DFT results

Within SevenNet-l3i5 (machine-learned potential), AgCu₂SbO₄ (space group I4̄2m) (remark: doubtful: it relaxed to a cell whose proportions differ from the given one's by over 8%) is found to have a formation energy of -0.59 eV per atom.
Within LDA, HfNbTi₂N₄ (space group I4/mmm) (remark: doubtful: it includes the strain energy of another functional's geometry) is found to have a formation energy of -1.95 eV per atom.
Within vdW-DF2, ZnPS₃ (space group R3̄) is found to have a formation energy of -0.49 eV per atom.
MgHfAu₂ (space group Fm3̄m) was studied in r²SCAN (remark: without LO-TO splitting), where its highest zone-center phonon frequency equals 238 cm⁻¹.